Q: What does MS2 give for GaBN2 (space group R3m) (at 5 GPa)?
A: The V/N is 8.6 Å^3/atom.

Task: estimate the revPBE result for ordered W0.125Mo0.875N (space group Cm).
Answer: V/N 10.3 Å^3/atom